Simulation summary

| crystal | symmetry | functional | G-modulus [GPa] | elastic modulus (E) [GPa] |
|---|---|---|---|---|
| CaB2O4-I | - | DFT-r2SCAN | 41 | 106 |
| SrLa2Si6ON10 | P4bm | DFT-r2SCAN | 98 | 242 |
| rhombohedral Bi4Cr3RhO12 | R3 | r2SCAN+U | 70 | 180 |
| ScGeSe3 | R-3 | DFT-r2SCAN | 15 | 37 |
| orthorhombic In2SbN | Pna2_1 | DFT-r2SCAN | 34 | 88 |
| rhombohedral AuScO2 | R-3m | r2SCAN+rVV10 | 43 | 118 |
| TaTcSi | Ima2 | DFT-r2SCAN | 118 | 307 |
| monoclinic Y5Ge2O12 | C2/m | DFT-r2SCAN | 75 | 196 |
| cubic SnIrTe | P2_13 | r2SCAN+rVV10 | 30 | 83 |
| hexagonal GeSb2Te4 | R-3m | r2SCAN+rVV10 | 24 | 59 |
| rhombohedral Li2TiS3 | R-3 | DFT-r2SCAN | 40 | 97 |
| monoclinic Nd2PdPtO5 | P2/m | DFT-r2SCAN | 61 | 162 |
| ε-Ti2N | P4_2/mnm | DFT-r2SCAN | 123 | 310 |
| orthorhombic SrV2O6 | Pnma | DFT-r2SCAN | 45 | 116 |
| hexagonal Zr2B2C | P6_3/mmc | DFT-r2SCAN | 202 | 471 |
| monoclinic Se5S | P2/c | r2SCAN+rVV10 | 9 | 24 |
| CdBeS2 | I-42d | r2SCAN+rVV10 | 35 | 91 |
| orthorhombic CaAl2C2 | Pnma | DFT-r2SCAN | 99 | 240 |
| purple gold (AuAl2) | - | DFT-r2SCAN | 45 | 119 |
| K2TlSb | Fm-3m | r2SCAN+rVV10 | 12 | 31 |
| CuV2O6 | Pbcn | DFT-PBEsol | 47 | 127 |
| cubic ScHS | P2_13 | DFT-r2SCAN | 43 | 107 |
| orthorhombic Ba2GeP2N6 | C222_1 | r2SCAN+rVV10 | 75 | 188 |
| monoclinic GaNbO4 | C2/m | DFT-r2SCAN | 67 | 180 |